Computed values

tetragonal NbIr5Ga4 (#123), (110)-oriented surface, film thickness 8.3 Å by r2SCAN+D3(BJ)+SOC (remark: doubtful) -> DOS within ~0.2 eV of EF 0.559 states/eV per atom